Formula & Symmetry & System & Theory & Result \\
\hline
Ti2Ag & I4/mmm & - & LDA & calculated energy band gap 0.0 eV \\
AlB4N5 & I-4m2 & -1.5% biaxial strain in the (001) plane & PBEsol & softest optical mode frequency at q = 0 (negative if unstable) 237.7 cm^-1; ε∞ (isotropic average) 4.787; direction-averaged n(0) 2.188; refractive index difference ne − no 0.030 \\
Pd2Zn3 & R-3m & - & vdW-DF-C09 & average DOS within approximately ±0.2 eV of the Fermi level 0.210 states/eV per atom \\
W2Al & I4/mcm & - & r2SCAN & average DOS within approximately ±0.2 eV of the Fermi level 0.496 states/eV per atom; ħω_p (directional average) 3.976 eV; Drude plasma frequency for light polarized in the basal plane 3.104 eV; bare c-axis plasma frequency ωp,c 5.307 eV; bulk resistivity × MFP, directional mean 15.23 10⁻¹⁶ Ω m²; basal-plane resistivity scaling figure of merit (ρ0λ) 24.23 10⁻¹⁶ Ω m² \\